| compound | space group | method | result |
|---|---|---|---|
| SrMg2I6 | C2/m | r2SCAN + spin-orbit coupling | spin splitting ΔE_VB 0.00 meV; spin-splitting parameter α of the valence band 0.00 eV Å; magnitude of the conduction-band spin splitting 0.00 meV; linear spin-splitting coefficient of the conduction band 0.00 eV Å |
| Ba2La4Ti5O18 | R3m | r2SCAN + spin-orbit coupling | spin splitting ΔE_VB 0.00 meV; magnitude of the conduction-band spin splitting 0.00 meV |
| Ca3La4O9 | R3 | r2SCAN + spin-orbit coupling | spin splitting ΔE_VB 10 meV; spin-splitting parameter α of the valence band 0.10 eV Å; magnitude of the conduction-band spin splitting 0.00 meV |
| K6Cd2O5 | Cm | r2SCAN + spin-orbit coupling | spin splitting ΔE_VB 1 meV; magnitude of the conduction-band spin splitting 0.00 meV |
| SrGa3Al9O19 | P63/mmc | r2SCAN + spin-orbit coupling | spin splitting ΔE_VB 0.00 meV; spin-splitting parameter α of the valence band 0.00 eV Å; magnitude of the conduction-band spin splitting 0.00 meV; linear spin-splitting coefficient of the conduction band 0.00 eV Å |
| (H5O2)2(SO4) | P-421c | r2SCAN + spin-orbit coupling | spin splitting ΔE_VB 0.00 meV; magnitude of the conduction-band spin splitting 0.00 meV |
| CsBiF4 | Cmcm | r2SCAN + spin-orbit coupling | spin splitting ΔE_VB 0.00 meV; spin-splitting parameter α of the valence band 0.00 eV Å; magnitude of the conduction-band spin splitting 0.00 meV; linear spin-splitting coefficient of the conduction band 0.00 eV Å |
| C10H12F8 | P21/c | r2SCAN + spin-orbit coupling | spin splitting ΔE_VB 0.00 meV; spin-splitting parameter α of the valence band 0.00 eV Å; magnitude of the conduction-band spin splitting 0.00 meV; linear spin-splitting coefficient of the conduction band 0.00 eV Å |
| RbH2PO3Se | Cm | r2SCAN + spin-orbit coupling | spin splitting ΔE_VB 16 meV; spin-splitting parameter α of the valence band 0.19 eV Å; magnitude of the conduction-band spin splitting 0.00 meV; linear spin-splitting coefficient of the conduction band 0.07 eV Å |
| Ac3Pa2N5S2 | I4/mmm | r2SCAN + spin-orbit coupling | spin splitting ΔE_VB 0.00 meV; spin-splitting parameter α of the valence band 0.00 eV Å; magnitude of the conduction-band spin splitting 0.00 meV; linear spin-splitting coefficient of the conduction band 0.00 eV Å |
| Ti3SnO8 | Immm | r2SCAN + spin-orbit coupling | spin splitting ΔE_VB 0.00 meV; spin-splitting parameter α of the valence band 0.00 eV Å; magnitude of the conduction-band spin splitting 0.00 meV; linear spin-splitting coefficient of the conduction band 0.00 eV Å |
| CaPtZn4 | F-43m | r2SCAN + spin-orbit coupling | spin splitting ΔE_VB 19 meV; magnitude of the conduction-band spin splitting 0.00 meV; linear spin-splitting coefficient of the conduction band 0.15 eV Å |
| Rb2HgPdCl6 | I4/mmm | r2SCAN + spin-orbit coupling | spin splitting ΔE_VB 0.00 meV; spin-splitting parameter α of the valence band 0.00 eV Å; magnitude of the conduction-band spin splitting 0.00 meV; linear spin-splitting coefficient of the conduction band 0.00 eV Å |
| CaYIO6 | P-31c | r2SCAN + spin-orbit coupling | spin splitting ΔE_VB 0.00 meV; spin-splitting parameter α of the valence band 0.00 eV Å; magnitude of the conduction-band spin splitting 0.00 meV; linear spin-splitting coefficient of the conduction band 0.00 eV Å |
| ordered Ba0.25Ca0.75F2 | Pm-3m | r2SCAN + spin-orbit coupling | spin splitting ΔE_VB 0.00 meV; spin-splitting parameter α of the valence band 0.00 eV Å; magnitude of the conduction-band spin splitting 0.00 meV; linear spin-splitting coefficient of the conduction band 0.00 eV Å |
| FrRbNaSb | P-3m1 | r2SCAN + spin-orbit coupling | spin splitting ΔE_VB 0.00 meV; spin-splitting parameter α of the valence band 0.00 eV Å; magnitude of the conduction-band spin splitting 0.00 meV; linear spin-splitting coefficient of the conduction band 0.00 eV Å |
| TlRe6Se8Cl3 | P-1 | r2SCAN + spin-orbit coupling | spin splitting ΔE_VB 0.00 meV; spin-splitting parameter α of the valence band 0.00 eV Å; magnitude of the conduction-band spin splitting 0.00 meV; linear spin-splitting coefficient of the conduction band 0.00 eV Å |
| C8H9IO2 | Cmc21 | r2SCAN + spin-orbit coupling | spin splitting ΔE_VB 14 meV; spin-splitting parameter α of the valence band 0.17 eV Å; magnitude of the conduction-band spin splitting 0.00 meV; linear spin-splitting coefficient of the conduction band 0.06 eV Å |
| Rb4Cu2BiAs | Amm2 | r2SCAN + spin-orbit coupling | spin splitting ΔE_VB 56 meV; spin-splitting parameter α of the valence band 0.57 eV Å; magnitude of the conduction-band spin splitting 0.00 meV; linear spin-splitting coefficient of the conduction band 0.06 eV Å |
| Rb2PtPo2 | Immm | r2SCAN + spin-orbit coupling | spin splitting ΔE_VB 0.00 meV; spin-splitting parameter α of the valence band 0.00 eV Å; magnitude of the conduction-band spin splitting 0.00 meV; linear spin-splitting coefficient of the conduction band 0.00 eV Å |
| AlSe | P63mc | r2SCAN + spin-orbit coupling | spin splitting ΔE_VB 0.00 meV; magnitude of the conduction-band spin splitting 0.00 meV |
| AlSiAsS | P3m1 | r2SCAN + spin-orbit coupling | spin splitting ΔE_VB 0.00 meV; magnitude of the conduction-band spin splitting 0.00 meV; linear spin-splitting coefficient of the conduction band 0.05 eV Å |
| Na6CdBr2Cl6 | Fm-3m | r2SCAN + spin-orbit coupling | spin splitting ΔE_VB 0.00 meV; spin-splitting parameter α of the valence band 0.00 eV Å; magnitude of the conduction-band spin splitting 0.00 meV; linear spin-splitting coefficient of the conduction band 0.00 eV Å |
| CuIrS2 | P2/m | r2SCAN + spin-orbit coupling | spin splitting ΔE_VB 0.00 meV; spin-splitting parameter α of the valence band 0.00 eV Å; magnitude of the conduction-band spin splitting 0.00 meV; linear spin-splitting coefficient of the conduction band 0.00 eV Å |